- diamond cubic Si (Fd-3m), Se on Si's site, charge +1, spin 1/2, about Td symmetry, nucleus: Si with 4 Si at 2.35 to 2.36 Å, 3.86 Å from the atom with the most spin, mean of 12 alike: r²SCAN on HSE06 geometries Voronoi spin population of the atom 0.006 electrons
- gaseous RhCl(CO)3, name: tricarbonylchlororhodium: ωB97M-V//ωB97X-D3(BJ) r_rms (added-electron orbital, anion at its optimized geometry) 2.1 Å
- reaction Ru(CH3CH)Cp(CO)2* → RuCp(CO)2* + CH3CH* on Ru(10-11): r²SCAN+rVV10//rev-vdW-DF2 (remark: this method puts whole depositions too far uphill) ΔE_rxn (species adsorbed separately) -0.78 eV
- gaseous WF6, name: tungsten hexafluoride: binary-encounter-Bethe (BEB) theory on Hartree-Fock orbitals with an ωB97M-V threshold (remark: not checked against measurements; Hartree-Fock's electronic state may differ from DFT's) maximum of the total ionization cross section σ_ion(E) for electron collisions 8.70 Å², electron energy at the ionization cross section maximum 130 eV
- gaseous YI2(OH), name: hydroxodiiodoyttrium: r²SCAN-D4//ωB97X-D3(BJ) (remark: not checked against measurements; probably a little low, as the bonds to iodine come out too short) EA_v 1.22 eV, VDE (anion) 1.42 eV
- amorphous In-Ga-Zn oxide (In:Ga:Zn = 1:4:1): DFT-HSE06 (remark: a learned potential made the glass) In character of the lowest unoccupied state 14 %, Ga character of the lowest unoccupied state 26 %, Zn character of the lowest unoccupied state 7 %, O character of the lowest unoccupied state 52 %
- silicon nitride Si-N scission by OH⁻ with N(CH3)4⁺ (aqueous, cluster model Si(OH)3-NH2), 3 further explicit waters, etchant at 1 mol/L, its parts already together, associative path: LC-ωPBE-D3(BJ)/SMD//B3LYP-D4 (remark: this method missed its lab check; in ωB97M-V/SMD it lies below a neighboring minimum, so is no barrier from that side) relative Gibbs energy of the third transition state (hydrogen transfer, 25 °C, separated reactants = 0) -2.4 kJ mol⁻¹, G(TS4) − G(separated reactants) for Si-N cleavage at 25 °C -4.9 kJ mol⁻¹
- atomic C adlayer on the Si/Ti-terminated C54-TiSi2(131) surface (a < b < c), 1.11 nm² cell: RPBE//rev-vdW-DF2 (remark: not checked against measurements; the surface itself rearranges) adlayer formation energy per adsorbate at 0.9/nm², with gaseous CH4 and H2 as reference states 2.15 eV, adlayer formation energy per adsorbate at 5.4/nm², with gaseous CH4 and H2 as reference states 2.22 eV, adlayer formation energy per adsorbate at 7.2/nm², with gaseous CH4 and H2 as reference states 2.29 eV, adlayer formation energy per adsorbate at 12.7/nm², with gaseous CH4 and H2 as reference states 2.48 eV
- gas-phase reaction HfCpCl3 + HOSiH2OSiH2OH → Hf(OSiH2OSiH2OH)CpCl2 + HCl, second reactant: a molecular model of a pair of neighbouring silanols; surface modeled: silica: ωB97M-V//ωB97X-D3(BJ) (remark: not checked against measurements) ΔHr(T = 298 K) -20.4 kJ mol⁻¹, free enthalpy of reaction ΔrG at 100 °C and 1 bar 2.1 kJ mol⁻¹, free enthalpy of reaction ΔrG at 200 °C and 1 bar 8.8 kJ mol⁻¹, free enthalpy of reaction ΔrG at 300 °C and 1 bar 15.6 kJ mol⁻¹, free enthalpy of reaction ΔrG at 400 °C and 1 bar 22.5 kJ mol⁻¹
- alpha-quartz SiO2 (P3221), interstitial F next to interstitial H, in its lowest form at each charge: DFT-HSE06 (remark: the pair may not be bound; not checked against measurements) (0/-2) charge transition level above the VBM at -1.5% hydrostatic volume change 6.537 eV, (0/-2) charge transition level above the VBM at +1.5% hydrostatic volume change 6.552 eV, ε(0/-2) − E_VBM at -2% biaxial (001) strain 6.509 eV, ε(0/-2) − E_VBM at +2% biaxial (001) strain 6.566 eV, CTL (0/-2) from the valence band edge at -1% strain, [100] uniaxial loading, most favourable orientation 6.546 eV, CTL (0/-2) from the valence band edge at +1% strain, [100] uniaxial loading, most favourable orientation 6.553 eV
- additional Ru atom in phosphosilicate glass (PSG) containing one P atom for every eight Si atoms, charge +1, mean over cells' lowest sites: DFT-r2SCAN (remark: the glass is a bond-switching model) Bader effective charge of Ru, positive for electron loss 0.80 e, net spin magnetization 3 Bohr magnetons
- Br-transfer step from adsorbed BHBr2 to the Mo(321) surface, BHBr2* → BHBr* + Br*: harmonic transition-state theory on optB88-vdW//rev-vdW-DF2 (remark: the same calculation in rev-vdW-DF2 missed its lab check on barriers) log10 kf(200 °C) in s⁻¹ 12.6, log10 kf(300 °C) in s⁻¹ 12.6, log10 kf(400 °C) in s⁻¹ 12.6, log10(k_rev/s⁻¹) at 300 °C, per site at unit coverages 2.3, log10 of the reactive uptake coefficient per gas-surface collision at T = 300 °C 0.0